DFT results

GW (G₀W₀@r²SCAN) run on NaB₆C in Amm2 finished: calculated energy gap = 2.8 eV
GGA-PBEsol run on A15 Ta₃Au in Pm3̄n, substitutional arsenic on the gold site, 1 in every 8 substituted finished: substitution energy E_sub = -0.6 eV
HISS run on (110)-oriented Heusler YCu₂In surface, 9.2 Å thick film (remark: doubtful: it includes the strain energy of another functional's geometry) finished: surface energy = 1.4 J/m2
r²SCAN run on Ag₈Cu in R3̄ finished: heat of formation = 0.0 eV per atom
r²SCAN run on Co₂Pt₂Ni₃ in R3̄m, substitutional iron on the nickel site (next to 6 Co and 6 Ni), Fe doping level: 8.33% finished: N(E) within ~0.4 eV of EF = 0.945 states/eV per atom, spin polarization near EF = -69.59 %, M_tot per cell = 28.25 μB, largest on-site spin moment = 3.091 μB
r²SCAN run on K2Li2SnTe4 in Fmm2, (110) surface, 13.0 Å film (remark: doubtful: it includes the strain energy of another functional's geometry) finished: surface energy = 0.2 J/m2
rev-vdW-DF2 run on La₂PtAl in R3m finished: N(E) within ~0.4 eV of EF = 0.754 states/eV per atom
r²SCAN run on (110)-oriented MnCoPt₂Ni₂ surface in P2/m, 13.7 Å thick film finished: electron work function = 4.6 eV
rVV10 run on Mo2V2S5Se3 in Pm, neutral Se-on-Mo antisite (next to 6 S), 24-atom cell finished: N(E) within ~0.4 eV of EF = 0.526 states/eV per atom
r²SCAN run on CsCa₂O₆I in R3 finished: volume per atom = 16 Å³ per atom
CHGNet 0.3.0 (machine-learned potential) run on (001)-oriented TaNiB surface in Cmcm, 7.6 Å thick film finished: surface energy = 2.1 J/m2
HISS run on GeI2 in R-3m, sheet, 1 layer finished: electron band mass = 0.23 m0
LDA run on InAg in Pmma finished: volume per atom = 19 Å³ per atom
HSE06+D3(BJ) run on HfNbPtS6 in P3m1, neutral Pt interstitial, 36-atom cell, from the pure elements (remark: doubtful: it includes the strain energy of another functional's geometry) finished: defect formation enthalpy ΔHf = 0.5 eV
LDA run on CdSiAsP in I2₁2₁2₁ (remark: doubtful: it includes the strain energy of another functional's geometry) finished: excess enthalpy over a mechanical mixture of I4̄2d CdSiP₂ and I4̄2d CdSiAs₂ = 5.831 meV per atom
LDA run on Ni₃Bi₂Se₂ in I2₁3, neutral selenium vacancy, 28-atom host supercell, chemical potentials taken from the elemental phases (remark: doubtful: it includes the strain energy of another functional's geometry) finished: defect formation enthalpy ΔHf = 2.4 eV
r²SCAN run on Rh₇Sn in Fm3̄m, substitutional indium on the tin site, 1 in every 4 substituted (remark: doubtful) finished: substitution energy E_sub = 0.2 eV
HSE run on rocksalt titanium carbide, substitutional silicon on the carbon site, 1 in every 27 substituted finished: substitution energy E_sub = 3.5 eV
SOGGA run on RhNi₅In₃Sn₃ in Pmm2, neutral tin vacancy (next to 3 In, 4 Ni and 2 Rh), 24-atom host supercell, chemical potentials taken from the elemental phases (remark: doubtful: it includes the strain energy of another functional's geometry) finished: defect formation enthalpy ΔHf = 2.6 eV
GGA-PBEsol run on (010)-oriented PtNi₂Cu₃ surface in Cm, 6.5 Å thick film finished: surface energy = 2.2 J/m2
r²SCAN+SOC run on TiNb₃ in Fm3̄m, neutral niobium vacancy (next to 4 Nb and 4 Ti), Ti-rich environment, 32 atoms per supercell (remark: doubtful) finished: defect formation enthalpy ΔHf = 2.3 eV
r²SCAN run on TiTaNbRh in P4mm finished: N(E) within ~0.4 eV of EF = 0.757 states/eV per atom
PET-OMAD-S+D3(BJ) (machine-learned potential) run on (010)-oriented K₂CuNbSe₄ surface in Fddd, 10.0 Å thick film finished: surface energy = 0.5 J/m2
HSE run on (100)-oriented SrGaBi surface in Pnma, 12.5 Å thick film finished: N(E) within ~0.2 eV of EF = 0.231 states/eV per atom